We ran r²SCAN+rVV10 on one Ne atom in ZrSiO$_4$ in non-crystalline form (at one cell's bottleneck, in a ring of 2 Zr, 3 Si and 5 O atoms, centred 1.86 Å from the nearest atom of the undisturbed glass, closest contact Ne to O 2.29 Å, at the transition state) (remark: a learned potential made the glass) and found that its Bader effective charge of neon is -0.04 e, its Δr$_{max}$ of the host atoms is 0.48 Å and its strain energy E$_{strain}$ of the host glass is 0.49 eV.
We ran r²SCAN+rVV10 on one Ne atom in amorphous Ta2O5 (at one cell's bottleneck, in a ring of 5 Ta and 5 O atoms, centred 1.79 Å from the nearest atom of the undisturbed glass, closest contact Ne to O 2.19 Å, at the transition state) (remark: a learned potential made the glass) and found that its Bader effective charge of neon is -0.06 e, its Δr$_{max}$ of the host atoms is 0.42 Å and its strain energy E$_{strain}$ of the host glass is 0.66 eV.